Computed values

Compound, Symmetry, Theory, Result
orthorhombic HfTiPt2W2, "Imm2, #44", PET-OMat-S (machine-learned potential), bulk modulus B_0 207 GPa
rhombohedral Ba2CuZn, "R3m, #160", rVV10, calculated energy band gap 0.00 eV